Calculations on a Li_Ca center in tetragonal CaB2C2 (space group #140) (under the most favorable growth conditions for the defect) with r2SCAN with HSE06 band edges yield a defect formation energy at mid-gap of 2.11 eV.